First-principles data

formula	space group	theory	remark	heat of formation [eV/atom]	experiment
Mg6InBi5	P-1	vdW-DF-cx	doubtful: it includes the strain energy of another functional's geometry	-0.13	-
Cs2CeI3Br3	P1	HSE06 hybrid DFT	-	-1.81	-
PdAu2In	I-4m2	r2SCAN meta-GGA	-	-0.30	-
Na2TiF6	P-31m	RPA@r²SCAN	doubtful: it includes the strain energy of another functional's geometry	-3.32	-
ZrSn3S7Se	Pm	DFT-LDA	doubtful: it includes the strain energy of another functional's geometry	-0.72	-
Mg2Cu3P	P6_3/mmc	PET-OMat-S (machine-learned potential)	-	-0.25	-
Ca3Zn2As4	C2/m	SevenNet-l3i5 (machine-learned potential)	-	-0.86	-
CaPt2GaSn	P4/nmm	HSE06 hybrid DFT	doubtful: it includes the strain energy of another functional's geometry	-0.87	-
Li3MnO4	Pmn2_1	SOGGA	-	-1.89	-
AgCuAl2Se4	I-42m	MS0	doubtful: it includes the strain energy of another functional's geometry	-0.65	-
MoCo3Al2	P4/mmm	r2SCAN meta-GGA	-	-0.30	-
AuSn2Sb	R3m	HSE06 hybrid DFT	doubtful: it includes the strain energy of another functional's geometry	0.04	-
Mg2CdY3Cu3	Amm2	LAK	doubtful: it includes the strain energy of another functional's geometry	-0.23	-
Al4TeS3	Pm-3m	PET-OMat-S (machine-learned potential)	-	-0.34	-
MoSe2	Pa-3	AM05	doubtful: it includes the strain energy of another functional's geometry	-0.09	MoSe2 (P63/mmc): formation enthalpy -234.4 kJ/mol (298 K, fluorine combustion calorimetry)
Pd2GaS3	Cm	r²SCAN-L	doubtful: it includes the strain energy of another functional's geometry	-0.48	-
In2Al4Te5Se	Cm	MS-B86bl	doubtful: it includes the strain energy of another functional's geometry	-0.42	-
Fe4PdPtB4	P4/m	SevenNet-l3i5 (machine-learned potential)	-	-0.21	-
VO2	C2/m	GAM	-	-1.89	VO2 (α): formation enthalpy -2.4718 eV/atom (298 K)
Y4Ir7Ge6	Im-3m	DFT-LDA	doubtful: it includes the strain energy of another functional's geometry	-0.90	-
Zr2MnCu	P4/mmm	r2SCAN meta-GGA	-	-0.04	-
Pt2AuZn3	P4/mmm	PET-OMat-S (machine-learned potential)	-	-0.45	-
Rb2PoCl6	I4/m	BEEF-vdW	doubtful: it includes the strain energy of another functional's geometry	-1.52	-
HfTi2Fe3IrRh2Ga3	Cm	OFR2	doubtful: it includes the strain energy of another functional's geometry	-0.64	-
Hf3Zr2S8Te2	Cm	PET-MAD-S 1.6 (machine-learned potential)	doubtful: it includes the strain energy of another functional's geometry	-1.67	-
Ba2SrAg	Pnma	DFT-LDA	doubtful: it includes the strain energy of another functional's geometry	-0.09	-
NbCo2Ni	R-3m	SevenNet-l3i5 (machine-learned potential)	-	-0.22	-
Zr3Au3Cu2	P-62m	HSE06 hybrid DFT	doubtful: it includes the strain energy of another functional's geometry	-0.36	-
Rb2AuBi	Cmcm	HSE06 hybrid DFT	-	-0.46	-
AgPSe	Pnma	r²SCAN-L	doubtful: it includes the strain energy of another functional's geometry	-0.06	-
MnFe4PdNi4	P4mm	r2SCAN meta-GGA	doubtful: it includes the strain energy of another functional's geometry	-0.09	-
Mg2Sc2Zr	I4/mmm	OFR2	doubtful: it includes the strain energy of another functional's geometry	-0.06	-